DFT results

RPBE gives the (111) surface of CoPdPt2 (P4/mmm, tetragonal) (remark: on (111), next to Co and Pt) a RPBE energy barrier for O2 dissociation from the molecularly adsorbed state of 0.10 eV and a RPBE transition-state energy for O2 dissociation of -0.55 eV.
RPBE predicts that the (21-3) surface of Ni13Pd2 (P-1, triclinic) (remark: on (21−3), next to Ni) has a RPBE energy barrier for O2 dissociation from the molecularly adsorbed state of 0.31 eV and a RPBE transition-state energy for O2 dissociation of -1.27 eV.
RPBE gives the (001) surface of K2MgAu9 (P2/m, monoclinic) (remark: on the KAu side of (001), next to Au and K) a RPBE energy barrier for O2 dissociation from the molecularly adsorbed state of 0.34 eV, a RPBE transition-state energy for O2 dissociation of -0.45 eV and a RPBE dissociative adsorption energy of O2 (adjacent fragments) of -1.65 eV.